First-principles data

With HSE06, we obtain for Hf_{i} in monoclinic HfO2 (charge +1, spin 1/2, about C1 symmetry, nucleus: O with 4 Hf at 2.11 to 2.23 Å, 2.14 Å from the atom with the most spin) a ¹⁷O A-tensor eigenvalue of smallest magnitude of 2.76 MHz, an oxygen-17 hyperfine interaction tensor eigenvalue with the middle absolute value of 5.78 MHz, a ¹⁷O HFC principal value Aii (greatest in magnitude) of -8.80 MHz and a core spin-polarisation contribution to A_iso(¹⁷O) of 1.60 MHz.
With LC-ωPBE-D3(BJ)/SMD//B3LYP-D4, we obtain for the Ti(OH)3-NHTi(OH)3 + HF2⁻ reaction in water (Ti–N cleavage, cluster model of an oxidized Ti nitride surface) (plus 3 explicit H2O, etchant conc. 1 M, route beginning with attachment of the incoming group to the metal) (remark: this method missed its lab check; the change with temperature is unreliable; the metal has fewer neighbors than in many solids, so may react far more easily than its film; the metal may hold too few waters; ωB97M-V's barriers on metals are below measured ones; forms with a further bridge, which can be much lower, were left out) a log10(k_Eyring/s⁻¹) per bond at 80 °C with 1 mol/L etchant of 6.4.
Calculations on the band of the rock of CH3 bonded to Si (2 modes per cell) at the reacting site after the step N-H* + SiMe2(NMe2)2 → N-SiMe(NMe2)2* + CH4 on β-Si3N4(0001) with surface densities of 6.0 nm⁻² for NH2 and 6.0 nm⁻² for NH (1.5 nm² surface cell) with r2SCAN+rVV10 (remark: such values missed their lab check in r2SCAN+rVV10; the product may have lower forms) yield an intensity-weighted mean harmonic frequency of 811 cm^-1 and a harmonic wavenumber ν̃ of the deuterated analogue (D instead of H) of 755 cm^-1.
Calculations on the gas-phase reaction TiCpMe3 → TiCpMe2 + Me with ωB97M(2)//PBE0-D3(BJ) yield an enthalpy of bond dissociation at 298 K of 241.1 kJ mol⁻¹.
Calculations on As_{Al} in B3 AlP with HSE06 yield a nearest-neighbour As–P distance, charge state +2 of 2.36 Å, an As displacement from the ideal lattice site, charge state +2 of 0.02 Å, a nearest-neighbour As–P distance, charge state +1 of 2.40 Å and an As displacement from the ideal lattice site, charge state +1 of 0.03 Å.
With r2SCAN+rVV10, we obtain for AlMe2Cl adsorbed on α-cristobalite SiO2(101) with 2.4 OSiMe3 and 2.4 OH per nm² (coverage 0.61 per nm², intact) (remark: distant slab atoms move, so it may depend on the cell's size; one of several forms of this termination) a surface deformation energy of 0.44 eV, an adsorbate deformation energy of 0.31 eV, an interaction energy of the strained adsorbate and surface in the distortion/interaction analysis of -1.97 eV and a nonlocal dispersion component of E_ads of -0.53 eV.
With r2SCAN+rVV10, we obtain for a freestanding (001)-oriented nonpolar Pbcn ZrO2 thin film with a thickness of 6 cation layers (clean slab, indexed to a 5.0 × 5.6 × 5.2 Å bulk cell) (remark: not checked against measurements; the Pbcn crystal isn't quite a minimum; the film left that phase as it relaxed, and what it became depends on the search) an average bond length d_avg in cation layer 1 from the surface (mean of both sides of the slab) of 2.085 Å, an average bond length d_avg in cation layer 2 from the surface (mean of both sides of the slab) of 2.136 Å and an average bond length d_avg in cation layer 3 from the surface (mean of both sides of the slab) of 2.140 Å.
Calculations on the Xe–Pb pair (neutral atoms, isolated) (lowest state found, impact parameter b = 0, vs. Ecm) with scalar-relativistic PBE0 (remark: not checked against measurements) yield an apsis of the collision at 300 eV of 1.062 Å, an apsis of the collision at 1000 eV of 0.793 Å and an apsis of the collision at 3000 eV of 0.580 Å.
Calculations on Ag_{Hf} in ordered Hf0.5Zr0.5O2 (#7) (ordered alloy, ground-state structure in each charge state) with DD-r2SCAN (remark: not checked against measurements) yield a defect relaxation volume in charge state -3 at EF = E_VBM of 13.0 Å^3, a defect relaxation volume in charge state -3 at EF = E_CBM of 6.6 Å^3, a linear strain dependence of the formation energy under in-plane biaxial tension on (001), defect charge -3, Fermi level pinned at the valence band edge of -202 meV/% and a strain sensitivity of the charged-state formation energy at the VBM, q = -3, uniaxial tensile stress along [100], signed per unit tensile strain of -7 meV/%.
Calculations on the gas-phase dissociation nBuSH → CH2CH2SH + C2H5 (parent molecule: 1-butanethiol) with PBE0-D3(BJ)//ωB97X-D3(BJ) (remark: not checked against measurements) yield an energy required to break the bond at T = 0 K of 3.55 eV.
Calculations on SrIn2 (P63/mmc) (r2SCAN structure) with r2SCAN with spin–orbit coupling + Boltzmann transport with a constant relaxation time (remark: the same calculation in r2SCAN missed its lab check on Hall coefficients for a constant mean free path; the mean Hall coefficient's sign depends on the scattering that is assumed; may not be converged; so anisotropic that a polycrystal's value can lie far from the mean) yield an ordinary Hall coefficient R0 at 295 K in a weak field parallel to a (negative for electron-like carriers) of 45.5 ×10⁻¹⁰ m³/C, a low-field ordinary Hall coefficient RH at 295 K for B ∥ c of -30.8 ×10⁻¹⁰ m³/C and a direction-averaged ordinary low-field Hall coefficient RH at 295 K (negative for electrons) of 20.0 ×10⁻¹⁰ m³/C.
With HISS, we obtain for a near-interface O dangling bond bonded to two Hf for a-HfO2 on 1L-WSe2 (1.6 Å into the amorphous HfO2 from interface 1, Fermi level at the VBM of monolayer WSe2, against H2 molecules) (remark: one site in one model; not checked against measurements) a defect formation energy at charge 0, measured from the H-passivated configuration of the site of 2.92 eV and a defect formation energy at charge -1, measured from the H-passivated configuration of the site of 2.07 eV.